First-principles data

- CHC adlayer/C49-TiSi2(021) (Si-terminated, a < c < b), 1.36 nm² cell: rev-vdW-DF2 (remark: the surface itself rearranges) work function (5.2 per nm²) 4.36 eV, mean Bader charge per adsorbate (5.2 per nm²) -2.25 e, work function (7.4 per nm²) 3.88 eV, mean Bader charge per adsorbate (7.4 per nm²) -2.31 e, work function (8.1 per nm²) 3.82 eV, mean Bader charge per adsorbate (8.1 per nm²) -2.37 e
- Co1 Si2 in Fm-3m, free-standing [100] nanowire (d = 0.85 nm), 24 atoms per repeat, as Co8Si16: DFT-r2SCAN (remark: this method missed its lab check on elements' work functions; magnetic here, unlike the bulk, perhaps spuriously) work function 4.61 eV
- adlayer of dmap on Cu(111), 0.9 nm² cell, dmap: 1-dimethylamino-2-propoxide: rev-vdW-DF2 (remark: the surface itself rearranges; at best metastable in rev-vdW-DF2; a forced packing, past saturation) work function (5.5 per nm²) 3.79 eV, mean Bader charge per adsorbate (5.5 per nm²) -0.56 e
- an adlayer of IrCp on Ir(211), 1.09 nm² cell: rev-vdW-DF2 (remark: at best metastable in rev-vdW-DF2; a forced packing, past saturation) work function (4.6 per nm²) 3.91 eV, mean Bader charge per adsorbate (4.6 per nm²) 0.06 e
- CH-covered Ni-terminated δ-Ni2Si(100), indexed with b < a < c, 1.05 nm² cell: rev-vdW-DF2 (remark: the surface itself rearranges; at best metastable in rev-vdW-DF2) work function (9.6 per nm²) 4.07 eV, mean Bader charge per adsorbate (9.6 per nm²) -1.03 e
- bare Pt(111), inhibitor layer of acetylacetone (enol) (bound by Hacac → C5H7O2* + ½ H2), 1.67 nm² cell, 0.6 molecules per nm²: r2SCAN+rVV10 (remark: the first product reacted further) work function 5.13 eV
- Mo in Im-3m, free-standing 0.95 nm thick (100) film, 6 atomic layers: RPBE on rescaled r2SCAN geometries (remark: this method missed its lab check on elements' work functions) work function 3.63 eV
- Ta in Im-3m, free-standing 1.32 nm diameter [100] nanowire, 25 atoms per repeat: RPBE on rescaled r2SCAN geometries (remark: this method missed its lab check on elements' work functions) work function 4.06 eV